Simulation summary

DFT-r2SCAN predicts that an O atom (bonded to 1 In and 2 Ga; 3.42 Å from the defect) (the higher in coupling of 2 such) at interstitial H (charge +1; as a hydroxyl; nearest metals In at 2.6 Å, In at 2.7 Å, In at 2.7 Å, In at 3.0 Å and Ga at 3.0 Å) in amorphous In-Ga oxide (In:Ga = 1:1) (remark: such values missed their lab check; a learned potential made the glass; includes a lasting rearrangement of the glass) has an oxygen-17 quadrupolar coupling C_Q of 6.57 MHz and an asymmetry η_Q of the quadrupole coupling tensor of 0.16.

DFT-r2SCAN gives an O atom (bonded to 2 In and 2 Ga; 3.61 Å from the defect) at an O vacancy holding one H (charge -1; as H on metal; the missing O was bonded to 3 In and 1 Ga; nearest metals In at 1.6 Å, In at 1.8 Å, In at 2.2 Å, Zn at 3.5 Å and Ga at 3.6 Å) in amorphous InGaZnO4 (remark: such values missed their lab check; a learned potential made the glass; metals trap two of the electrons, and in HSE06 such forms are almost never as stable as charge +1; the sign means little, as η is near 1) an oxygen-17 quadrupolar coupling C_Q of 1.34 MHz and an asymmetry η_Q of the quadrupole coupling tensor of 0.93.